Simulation summary

Formula; Symmetry; System; Theory; Remark; Result; measured
orthorhombic Ge1 Ir1 Ni1 Si1; No. 31; -; PET-OMat-S (machine-learned potential); without LO-TO splitting; highest Γ-point phonon frequency 428 cm⁻¹; -
cubic Ag4 Li1 Mg3; No. 229; aluminum at the lithium position (AlLi), 1 out of 4; DFT-PBE; -; "a 6.604 Å; average distance from the impurity site to the 8 nearest atoms 2.815 Å; relative change in volume per atom -0.237 %"; -
Ru3RhCo2Al6; Cmmm; -; WC; -; near-Fermi-level density of states (DOS, window half-width ≈ 0.4 eV) 0.611 states/eV per atom; -
trigonal ordered In0.5Ga0.375Al0.125N; No. 156; neutral indium-site vacancy (VIn) (site 2 of 4), supercell size: 48 atoms, reference: pure elements; DFT-r2SCAN; -; formation enthalpy 6.29 eV; -
trigonal Au3 Cu1 Sn4; No. 164; (10-10) face, 3.7 Å thick film; DFT-PBEsol; -; "nearest-neighbor distance averaged over all atoms 2.673 Å; film thickness (nucleus to nucleus) 2.068 Å; closest atom–atom distance 2.608 Å"; -
full-Heusler MnNi2Al; -; -; DFT-PBEsol; -; net magnetic moment μ 1.00 Bohr magnetons per atom; -
wurtzite cadmium selenide; -; (10-10) face, 3.8 Å thick film; HSE06@PBE; -; ionization potential 6.22 eV; CdSe (wurtzite, P63mc): ionisation energy = 6.5 eV
orthorhombic Mg5 O6 Zn1; No. 65; (010) face, 6.3 Å thick film; DFT-r2SCAN; -; computed E_g 2.87 eV; -